Simulation summary

## (010)-oriented YPb2TaO6 surface in Amm2, no. 38, 6.2 Å film
r²SCAN results
ionisation energy: 5.79 eV

## 3R-MoSe2 in R3m, sheet, 1 layer
PBE+D3(BJ) results
ionisation energy: 5.28 eV

## 4H-Ge in P63/mmc, (10-10) surface, 6.9 Å film, hydrogen-capped
HSE results
ionisation energy: 4.84 eV

## epsilon-indium monoselenide, 2D sheet, 2 layers
HSEsol results
ionisation energy: 6.14 eV

## (001)-oriented magnesium metasilicate surface in C2/m, no. 12, 11.1 Å film
GGA-PBE results
ionisation energy: 6.07 eV

## (110)-oriented B2 cesium chloride surface, 5.8 Å film
revPBE results
ionisation energy: 5.35 eV
observed: CsCl (Pm-3m): ionisation energy 7.71 eV (photoelectric threshold)

## PbI2 in P42/mnm, (001) surface, 7.1 Å film
GGA-PBEsol results
ionisation energy: 5.68 eV

## (110)-oriented rutile germanium dioxide surface, 15.7 Å film
r²SCAN results
ionisation energy: 8.15 eV

## (11-20)-oriented InGaPAs surface in R3m, no. 160, 4.1 Å film
GGA-PBE results
ionisation energy: 5.35 eV

## (001)-oriented BC8 silicon surface, 10.0 Å film, hydrogen-capped
GGA-PBE results
ionisation energy: 4.29 eV

## (11-20)-oriented Al2GaAs3 surface in P3m1, no. 156, 8.0 Å film
SCAN results
ionisation energy: 5.49 eV

## BiSbI2Br4, sheet
DFT-LDA results
ionisation energy: 6.59 eV

## SnGeSe4 in C2/m, no. 12, 2D sheet, 2 layers
HSEsol results
ionisation energy: 6.29 eV

## (0001)-oriented rhombohedral indium oxide surface, 9.8 Å film
HSE06@PBE results
ionisation energy: 7.62 eV
observed: In2O3 (Ia-3): ionisation energy 8.15 eV

## Ga4AlP2As3 in R3m, (11-20) surface, 7.8 Å film
AM05 results
ionisation energy: 5.10 eV

## K4ZnP2 in R-3m, (11-20) surface, 5.6 Å film
HSE06@PBE results
ionisation energy: 2.47 eV

## (11-20)-oriented GaBNP surface in R3m, no. 160, 9.6 Å film
PBE+D4 results
ionisation energy: 5.08 eV

## MgZn3O4 in Cm, (010) surface, 4.9 Å film
PBE0@PBE results
ionisation energy: 7.68 eV

## alpha-PbF2 in Pnma, (010) surface, 7.7 Å film
GGA-PBEsol results
ionisation energy: 6.61 eV

## PbCdI4 in P2/m, no. 10, 2D sheet, 1 layer
PBE+D3(BJ) results
ionisation energy: 6.09 eV

## (10-10)-oriented 2H-aluminum phosphide surface, 16.7 Å film
LAK results
ionisation energy: 6.11 eV

## HfSn2Se6 in C2/m, no. 12, 2D sheet, 2 layers
DFT-LDA results
ionisation energy: 6.03 eV

## (11-20)-oriented wurtzite zinc telluride surface, 6.4 Å film
GGA-PBE results
ionisation energy: 5.42 eV
observed: ZnTe (F-43m): ionisation energy 5.79 eV

## In3PAsSb in Imm2, (010) surface, 8.9 Å film
GGA-PBE results
ionisation energy: 4.70 eV